Computed values

According to optPBE-vdW, cubic Ru$_4$YLa [F$\bar{4}$3m] has a D(E) averaged from about 0.4 eV below to about 0.4 eV above E$_F$ of 1.381 states/eV per atom.

At the rVV10 level, a neutral vacancy on the Se sublattice (site 2 of 4) in trigonal WVS2Se2 [#156] (periodic cell with 36 atoms) shows a D(E) averaged from about 0.4 eV below to about 0.4 eV above E$_F$ of 0.288 states/eV per atom, a spin polarization near E$_F$ of -33.19 %, a total magnetization of the cell of 5.243 μ_B and a largest local magnetic moment (spin contribution) of 0.845 μ_B.

According to hybrid DFT (HSE06), a Ni atom occupying an Al lattice site (Ni$_\text{Al}$) in tetragonal Al$_2$La$_3$Mg [P4/mmm] (1 out of 8) has a D(E) averaged from about 0.4 eV below to about 0.4 eV above E$_F$ of 0.580 states/eV per atom.

At the DFT (PBEsol) level, a Ge atom occupying a Zn lattice site (Ge$_\text{Zn}$) (6-fold site) in cubic Zn$_3$Hf$_3$N [Fd$\bar{3}$m] (1 out of 12) shows a D(E) averaged from about 0.4 eV below to about 0.4 eV above E$_F$ of 0.550 states/eV per atom.

According to DFT (PBEsol), tetragonal Au$_2$Pd$_9$Pt [P4/mmm] has a D(E) averaged from about 0.4 eV below to about 0.4 eV above E$_F$ of 1.488 states/eV per atom.

At the DFT (PBEsol) level, hexagonal AlZr$_6$As$_2$ [P$\bar{6}$2m] shows a D(E) averaged from about 0.4 eV below to about 0.4 eV above E$_F$ of 0.574 states/eV per atom, an arithmetic mean of the Voigt and Reuss shear moduli of 66.84 GPa, a Young's modulus E in the Hill approximation of 170.6 GPa, an elastic constant C$_{11}$ of 220.5 GPa, an elastic constant C$_{12}$ of 92.71 GPa and an elastic constant C$_{13}$ of 86.29 GPa.

According to hybrid DFT (HSE06), a neutral Si vacancy defect (Vac$_\text{Si}$) (site 1 of 2) in tetragonal La$_8$Si$_5$As [I$\bar{4}$] (28 atoms/cell) has a D(E) averaged from about 0.4 eV below to about 0.4 eV above E$_F$ of 0.681 states/eV per atom.

According to DFT (PBEsol), a neutral Al interstitial (Al$_\text{i}$) in rhombohedral AlTi$_2$N [R3m] (28 atoms/cell) (remark: doubtful: the cell, or its vacuum, may be too small for this result) has a D(E) averaged from about 0.4 eV below to about 0.4 eV above E$_F$ of 0.388 states/eV per atom.

At the WC level, tetragonal RhFeBaP$_2$ [I$\bar{4}$m2] shows a D(E) averaged from about 0.4 eV below to about 0.4 eV above E$_F$ of 0.527 states/eV per atom.

At the SCAN level, a Bi atom occupying a Ta lattice site (Bi$_\text{Ta}$) in trigonal TaSi$_4$C$_5$ [P3m1] (1 out of 4) shows a D(E) averaged from about 0.4 eV below to about 0.4 eV above E$_F$ of 0.163 states/eV per atom.

At the hybrid DFT (HSE06) level, a neutral In vacancy defect (Vac$_\text{In}$) in trigonal In$_2$Ti$_6$N [P$\bar{3}$m1] (27 atoms/cell) shows a D(E) averaged from about 0.4 eV below to about 0.4 eV above E$_F$ of 0.821 states/eV per atom.

At the WC level, a neutral Sc vacancy defect (Vac$_\text{Sc}$) (site 1 of 7) in orthorhombic ordered Sc$_7$Hf$_{0.5}$Ti$_{0.5}$ [Amm2] (32 atoms/cell) shows a D(E) averaged from about 0.4 eV below to about 0.4 eV above E$_F$ of 1.671 states/eV per atom.

According to DFT (PBEsol), a Zr atom occupying an Y lattice site (Zr$_\text{Y}$) (20-fold site) in rhombohedral Al$_7$Ag$_2$Y$_3$ [R$\bar{3}$m] (16.7% Zr-doped) has a D(E) averaged from about 0.4 eV below to about 0.4 eV above E$_F$ of 0.364 states/eV per atom.

According to hybrid DFT (HSE06), an Ag atom occupying a Mg lattice site (Ag$_\text{Mg}$) in tetragonal Al$_3$Pt$_4$MgCa$_2$ [P$\bar{4}$m2] (1 out of 4) has a D(E) averaged from about 0.4 eV below to about 0.4 eV above E$_F$ of 0.315 states/eV per atom.

At the mBEEF level, a neutral Hf vacancy in Hf2TaNbC4 [I4/mmm] (32-atom cell) shows a D(E) averaged from about 0.4 eV below to about 0.4 eV above E$_F$ of 0.263 states/eV per atom.

According to DFT (r2SCAN), a neutral interstitial O atom (O$_\text{i}$) in monoclinic Al$_6$GaAg$_2$ [C2/m] (27 atoms/cell) (remark: doubtful) has a D(E) averaged from about 0.4 eV below to about 0.4 eV above E$_F$ of 0.349 states/eV per atom.

At the DFT (r2SCAN) level, a Ge atom occupying a Sb lattice site (Ge$_\text{Sb}$) in hexagonal Ti$_4$C$_2$SbP [P$\bar{6}$m2] (1 out of 4) shows a D(E) averaged from about 0.4 eV below to about 0.4 eV above E$_F$ of 0.440 states/eV per atom.

At the DFT (PBEsol) level, a neutral Ir vacancy defect (Vac$_\text{Ir}$) (site 2 of 2) in orthorhombic PbIr$_2$Y$_5$ [Fmmm] (32 atoms/cell) shows a D(E) averaged from about 0.4 eV below to about 0.4 eV above E$_F$ of 0.971 states/eV per atom.

At the hybrid DFT (HSE06) level, La substituting for Sr in Sr2Pt3AgAl4 [P-4m2] (1 in 8) shows a D(E) averaged from about 0.4 eV below to about 0.4 eV above E$_F$ of 0.457 states/eV per atom.

At the r2SCAN+SOC level, a neutral W vacancy defect (Vac$_\text{W}$) (site 3 of 3) in orthorhombic ordered W$_{0.75}$Mo$_{0.25}$Ru$_3$ [Pmm2] (32 atoms/cell) shows a D(E) averaged from about 0.4 eV below to about 0.4 eV above E$_F$ of 0.960 states/eV per atom.

At the DFT (PBEsol) level, Ga3AlN3As [Cm] shows a D(E) averaged from about 0.4 eV below to about 0.4 eV above E$_F$ of 0.070 states/eV per atom.

At the hybrid DFT (HSE06) level, a Ge atom occupying a Si lattice site (Ge$_\text{Si}$) (4-fold site) in orthorhombic AlPt$_4$La$_2$Si$_3$ [C222] (1 out of 9) shows a D(E) averaged from about 0.4 eV below to about 0.4 eV above E$_F$ of 0.400 states/eV per atom.

According to DFT (PBEsol), a Lu atom occupying a Nb lattice site (Lu$_\text{Nb}$) in δ′-niobium(III) nitride [P6$_3$/mmc] (1 out of 18) has a D(E) averaged from about 0.4 eV below to about 0.4 eV above E$_F$ of 0.267 states/eV per atom.

At the DFT (PBEsol) level, Ba6NiCu [P-31c] shows a D(E) averaged from about 0.4 eV below to about 0.4 eV above E$_F$ of 0.952 states/eV per atom.

At the DFT (r2SCAN) level, a neutral vanadium vacancy defect (Va$_\text{V}$) (site 3 of 3) in rhombohedral Al$_2$V$_5$C$_3$ [R$\bar{3}$m] (40 atoms/cell) shows a D(E) averaged from about 0.4 eV below to about 0.4 eV above E$_F$ of 0.452 states/eV per atom.

At the DFT (LDA) level, cubic Ni$_7$Co [Fm$\bar{3}$m] shows a D(E) averaged from about 0.4 eV below to about 0.4 eV above E$_F$ of 1.424 states/eV per atom, a spin polarization near E$_F$ of -64.88 % and a largest local magnetic moment (spin contribution) of 1.658 μ_B.

According to DFT (r2SCAN), a Ti atom occupying a vanadium lattice site (Ti$_\text{V}$) (site 1 of 3) in tetragonal PdRh$_4$V$_5$ [P4/mmm] (10% Ti-doped) has a D(E) averaged from about 0.4 eV below to about 0.4 eV above E$_F$ of 1.050 states/eV per atom.

According to DFT (PBEsol), an Ag atom occupying a Cu lattice site (Ag$_\text{Cu}$) in tetragonal Cu$_2$Pd$_3$W [P4/mmm] (1 out of 8) has a D(E) averaged from about 0.4 eV below to about 0.4 eV above E$_F$ of 0.648 states/eV per atom.

At the hybrid DFT (HSE06) level, a neutral Al-on-Sn antisite (Al$_\text{Sn}$) (4-fold site) in tetragonal Sn$_2$Al$_2$Ba [P4/nmm] (30 atoms/cell) shows a D(E) averaged from about 0.4 eV below to about 0.4 eV above E$_F$ of 0.306 states/eV per atom.

At the DFT (r2SCAN) level, P substituting for N (next to 6 Ta) in Ta2WMoN4 [P3m1] (1 in 16) shows a D(E) averaged from about 0.4 eV below to about 0.4 eV above E$_F$ of 0.293 states/eV per atom.

At the DFT (PBEsol) level, monoclinic Mo$_5$VTa$_6$C$_2$N$_6$ [Cm] (far configuration) shows a D(E) averaged from about 0.4 eV below to about 0.4 eV above E$_F$ of 0.444 states/eV per atom.

According to rVV10, monoclinic W$_2$TaS$_6$ [Cm] has a D(E) averaged from about 0.4 eV below to about 0.4 eV above E$_F$ of 0.309 states/eV per atom.